Simulation summary

When amorphous Sb11Se58Te24S7 is calculated with r2SCAN+rVV10 (remark: a learned potential made the glass), the dens. is 4.840 g/cc, the modulus of elasticity in tension is 15.3 GPa, the bond length (mean) is 2.551 Å and the energy of formation is 0.0357 eV atom⁻¹.
When FeCoZr glass (atomic ratio Fe:Co:Zr = 45:40:15) is calculated with r2SCAN meta-GGA (remark: a learned potential made the glass), the dens. is 7.912 g/cc, the average CN is 12.6, the bond length (mean) is 2.655 Å and the energy of formation is -0.00590 eV atom⁻¹.